Simulation summary

the aqueous cleavage of the Si-C bond of Si(OH)3-CH3 (a cluster model of a low-k organosilicate) by acid hydrolysis with H3O⁺ (no further explicit waters, etchant at 1 mol/L, direct path with no adduct) was studied in PBE0-D3(BJ)/SMD//B3LYP-D4 (remark: this method missed its lab check; a structure keeps a stray imaginary mode; with so few waters the barrier may be far off), where its Δ‡G at 25 °C (greatest increase from the reactants or any preceding local minimum) equals 127.0 kJ/mol and its decadic logarithm of the Eyring–Polanyi rate per bond in s⁻¹ at 25 °C with etchant at 1 mol dm⁻³ equals -9.5.
Within PBE0-D3(BJ)/SMD//B3LYP-D4, the aqueous oxidation of the Ge-Ge bond of Ge(OH)2-Ge on an edge of a ten-atom cage cut from germanium and capped with H, as on a (100) face (a cluster model of germanium) by H2O2 (3 further explicit waters, etchant at 1 mol/L, one-step oxidation) (remark: this method missed its lab check; ωB97M-V's barriers for Ge and SiGe are far above those from measured etch rates) is found to have a Δ‡G at 25 °C (greatest increase from the reactants or any preceding local minimum) of 117.3 kJ/mol and a decadic logarithm of the Eyring–Polanyi rate per bond in s⁻¹ at 25 °C with etchant at 1 mol dm⁻³ of -7.7.
the aqueous cleavage of the Si-O bond of SiF3-OSiH3 (a cluster model of SiO2) by HF2⁻ (3 further explicit waters, etchant at 1 mol/L, an alternative to the lowest path found, associative path) was studied in ωB97M-V/C-PCM//B3LYP-D4 (remark: this method missed its lab check), where its Δ‡G at 25 °C (greatest increase from the reactants or any preceding local minimum) equals 25.2 kJ/mol.
F⁻-mediated splitting of AlF₂(H₂O)-OAl(OH)₂(H₂O) (Al₂O₃ model cluster) at its Al–O bond under aqueous conditions (3 further explicit waters, etchant at 1 mol/L, a path on which the metal first binds the new group) was studied in ωB97M-V/C-PCM//B3LYP-D4 (remark: this method missed its lab check; the metal has fewer neighbors than in many solids, so may react far more easily than its film; the metal may hold too few waters; ωB97M-V's barriers on metals are below measured ones; forms with a further bridge, which can be much lower, were left out), where its Δ‡G at 25 °C (greatest increase from the reactants or any preceding local minimum) equals 43.7 kJ/mol and its decadic logarithm of the Eyring–Polanyi rate per bond in s⁻¹ at 25 °C with etchant at 1 mol dm⁻³ equals 5.1.
Within ωB97M-V/C-PCM//B3LYP-D4, the aqueous cleavage of the Ge-O bond of Ge(GeH3)2(OH)-OGeH3 (a cluster model of germanium's native oxide) by water (3 further explicit waters, in pure water, direct path with no adduct) (remark: this method missed its lab check) is found to have a Δ‡G at 25 °C (greatest increase from the reactants or any preceding local minimum) of 97.6 kJ/mol and a log10 k (Eyring, per bond, k in s⁻¹, 25 °C, pure water) of -4.3.
the aqueous cleavage of the Si-C bond of Si(OH)2-CH2 in the ring Si(OH)2CH2(SiH2CH2)2 (a cluster model of SiC or SiCO) by HF (3 further explicit waters, etchant at 1 mol/L, associative path) was studied in ωB97M-V/SMD//B3LYP-D4 (remark: this method missed its lab check; a lower path may exist), where its Δ‡G at 25 °C (greatest increase from the reactants or any preceding local minimum) equals 169.9 kJ/mol, its decadic logarithm of the Eyring–Polanyi rate per bond in s⁻¹ at 25 °C with etchant at 1 mol dm⁻³ equals -17.0 and its common logarithm of the per-bond second-order rate constant k2 in L mol⁻¹ s⁻¹ (Eyring theory, 25 °C, infinite dilution) equals -17.0.
Within DLPNO-CCSD(T)/CBS//B3LYP-D4 plus ωB97M-V/SMD solvation, the aqueous-phase scission of the Si-O linkage by HF in the Si(CH₃)(OH)₂-OSiH₃ cluster representing a low-κ SiCOH dielectric (2 further explicit waters, etchant at 1 mol/L, associative path) (remark: this method missed its lab check) is found to have a Δ‡G at 25 °C (greatest increase from the reactants or any preceding local minimum) of 79.6 kJ/mol and a decadic logarithm of the Eyring–Polanyi rate per bond in s⁻¹ at 25 °C with etchant at 1 mol dm⁻³ of -1.2.
Within PBE0-D3(BJ)/SMD//B3LYP-D4, W–O bond cleavage in WO₂(OH)-OWO₂OH (WO₃ cluster model) by acetic acid in aqueous solution (3 further explicit waters, etchant at 1 mol/L, a path on which the metal first binds the new group) (remark: this method missed its lab check; the metal has fewer neighbors than in many solids, so may react far more easily than its film; the metal may hold too few waters; ωB97M-V's barriers on metals are below measured ones; forms with a further bridge, which can be much lower, were left out) is found to have a Δ‡G at 25 °C (greatest increase from the reactants or any preceding local minimum) of 40.2 kJ/mol and a decadic logarithm of the Eyring–Polanyi rate per bond in s⁻¹ at 25 °C with etchant at 1 mol dm⁻³ of 5.8.
Within LC-ωPBE-D3(BJ)/SMD//B3LYP-D4, the acidic hydrolysis of the Si-Si bond of SiHF₂-SiH₃ (Si cluster model) by H₃O⁺(aq) (3 further explicit waters, etchant at 1 mol/L, an alternative to the lowest path found, direct path with no adduct) (remark: this method missed its lab check; probably too high, as the hydronium must stay beside the bond) is found to have a Δ‡G at 25 °C (greatest increase from the reactants or any preceding local minimum) of 165.8 kJ/mol.
Ge-Ge bond cleavage in GeH(GeH₃)(OH)-GeH₃ (a cluster model of germanium) by NH₂O⁻ in aqueous solution (3 further explicit waters, etchant at 1 mol/L, associative path) was studied in PBE0-D3(BJ)/SMD//B3LYP-D4 (remark: this method missed its lab check; ωB97M-V's barriers for Ge and SiGe are far above those from measured etch rates), where its Δ‡G at 25 °C (greatest increase from the reactants or any preceding local minimum) equals 73.5 kJ/mol and its decadic logarithm of the Eyring–Polanyi rate per bond in s⁻¹ at 25 °C with etchant at 1 mol dm⁻³ equals -0.1.
Within ωB97M-V/SMD//B3LYP-D4, the aqueous cleavage of the Si-H bond of SiF3-H by HF with H3O⁺ (3 further explicit waters, etchant at 1 mol/L, its parts already together, associative path) (remark: this method missed its lab check) is found to have a Δ‡G at 25 °C (greatest increase from the reactants or any preceding local minimum) of 71.9 kJ/mol and a base-10 logarithm of the per-bond Eyring rate in s⁻¹ at 25 °C and a pre-associated etchant concentration of 1 mol L⁻¹ of 0.2.
Within LC-ωPBE-D3(BJ)/SMD//B3LYP-D4, the aqueous oxidation of the Si-C bond in Si(OH)F₂-CH₂SiH₃, a cluster model of SiC or SiCO, by H₂O₂ (3 further explicit waters, etchant at 1 mol/L, multistep oxidation) (remark: this method missed its lab check) is found to have a Δ‡G at 25 °C (greatest increase from the reactants or any preceding local minimum) of 159.0 kJ/mol and a decadic logarithm of the Eyring–Polanyi rate per bond in s⁻¹ at 25 °C with etchant at 1 mol dm⁻³ of -15.1.